{"formula": "PtTa2S4Se2", "case": "freestanding sheet", "xc": "PBEsol", "density of electronic states g(E) within roughly 0.2 eV on either side of the Fermi level [states/eV per atom]": 0.174}
{"formula": "ThGeO4", "sg": "I4_1/a", "case": "under biaxial strain of +1.5% in the (001) plane", "xc": "PBEsol", "remark": "doubtful", "hole effective mass (harmonic mean over directions) [mₑ]": 1.710}
{"formula": "KLaC2O6", "sg": "Cm", "case": "under biaxial strain of +3% in the (001) plane", "xc": "PBEsol", "largest C–ligand distance in the first coordination shell [Å]": 1.322, "ε_⊥ (normal to the (001) plane) [%]": -2.573}
{"formula": "MnFe6Co", "sg": "P4/mmm", "case": "P4/mmm ordering, 0% unlike pairs", "xc": "r2SCAN+rVV10", "density of electronic states g(E) within roughly 0.4 eV on either side of the Fermi level [states/eV per atom]": 0.674, "spin polarization near the Fermi level [%]": -52.44, "largest on-site spin moment [μ_B]": 3.299}
{"formula": "ScCu2PS2", "sg": "I4/mmm", "case": "-3% uniaxial deformation along [100], cell otherwise fixed", "xc": "PBEsol", "density of electronic states g(E) within roughly 0.2 eV on either side of the Fermi level [states/eV per atom]": 0.692, "elastic strain energy [meV per atom]": 8.148}
{"formula": "CoAgNi2Ge4", "sg": "Pm", "xc": "PBEsol", "ΔH_f [eV/atom]": -0.18}
{"formula": "Pt", "xc": "PBE", "bulk modulus [GPa]": 253, "experimental value": "bulk modulus 282.7 GPa (fcc, 298 K, derived from single-crystal elastic constants)"}
{"formula": "MgZnO2", "sg": "R-3m", "xc": "PBE", "lattice parameter a [Å]": 3.042, "unit cell dimension c [Å]": 14.81, "theoretical density [g/cc]": 5.108, "mean distance to the closest neighbouring atom [Å]": 2.135, "shortest bond length from Mg to its first coordination sphere [Å]": 2.122, "largest Mg–ligand distance in the first coordination shell [Å]": 2.122}
{"formula": "SnO2", "sg": "P4_2/nmc", "xc": "PBE", "remark": "doubtful", "total (electronic + ionic) dielectric constant": 134.7, "experimental value": "SnO2 (cassiterite, P42/mnm): static permittivity 13 (natural mineral, dielectric-liquid separation method)"}
{"formula": "Co6PtNi", "sg": "P-6m2", "xc": "EAM (force field)", "volume [A^3/atom]": 11.4}
{"formula": "Ba2ZrTiO6", "sg": "Fm-3m", "xc": "PBE", "volume [A^3/atom]": 14.2}
{"formula": "K2RuCl3Br3", "sg": "R3m", "case": "under biaxial strain of +3% in the (0001) plane", "xc": "PBEsol", "density of electronic states g(E) within roughly 0.2 eV on either side of the Fermi level [states/eV per atom]": 0.658, "spin polarization near the Fermi level [%]": -99.96, "largest on-site spin moment [μ_B]": 1.400}